Computed values

α-NaVO5P was studied in r2SCAN+U, where its mean atoms-in-molecules (AIM) charge on Na equals 0.90 e, its mean atoms-in-molecules (AIM) charge on V equals 2.25 e, its mean atoms-in-molecules (AIM) charge on P equals 3.88 e and its mean atoms-in-molecules (AIM) charge on O equals -1.41 e.

TiErSi (space group P4/nmm, #129) was studied in DFT (r2SCAN), where its imaginary part of the interband dielectric function at 0.5 eV equals 20, its imaginary part of the interband dielectric function at 0.75 eV equals 20, its imaginary part of the interband dielectric function at 1 eV equals 19, its imaginary part of the interband dielectric function at 1.25 eV equals 24, its imaginary part of the interband dielectric function at 1.5 eV equals 17 and its imaginary part of the interband dielectric function at 2 eV equals 19.

CsK3Au4 (space group R-3m) was studied in DFT (r2SCAN), where its energy offset between the first and second valence bands equals 2.13 eV.

Within DFT (r2SCAN), Pd2RuLa6 (space group P2_1/c, #14) is found to have a formation energy from the elements of -0.47 eV atom⁻¹.

Bi5Nb2O12 (space group C2/m) was studied in DFT (r2SCAN), where its magnetic moment per atom equals 0.00 μ_B/atom.

Within DFT (r2SCAN), In3Ag12Cu (space group P4/mmm, #123) is found to have a number of electrons in occupied 3d states per Cu atom of 9.8, an occupied Cu 3d band centre relative to E_F of -2.33 eV, a number of electrons in occupied 4d states per Ag atom of 9.8, an occupied Ag 4d band centre relative to E_F of -5.08 eV, a number of electrons in occupied 5s states per In atom of 1.4 and an occupied In 5s band centre relative to E_F of -5.98 eV.

Within DFT (r2SCAN), CuCdAsO5H (space group Pnma, #62) is found to have a H–O nearest-neighbor distance of 0.99 angstrom, an As–O nearest-neighbor distance of 1.68 angstrom, a Cu–O nearest-neighbor distance of 1.89 angstrom and a Cd–O nearest-neighbor distance of 2.25 angstrom.

Within hybrid DFT (HSE06), MgZnS2 (space group Cm) is found to have a calculated direct gap E_g^dir of 3.87 eV and a calculated energy gap including spin-orbit interaction of 3.85 eV.